Q: What does mBJ give for Pb2ZrTiO6 (P4/mmm, tetragonal) (remark: doubtful)?
A: The mean electron mass is 1.02 electron masses.

Q: What does GFN1-xTB (tight binding) give for Ag8Ga (I4/mmm, tetragonal)?
A: The bulk modulus is 98 GPa.

Task: estimate the PBEsol+SOC result for CdO (P42/mmc).
Answer: density of states within about 0.2 eV of the Fermi level 0.136 states/eV per atom

Task: estimate the DD-r2SCANH result for KAlSe2 (I4/mcm).
Answer: calculated smallest direct gap 4.797 eV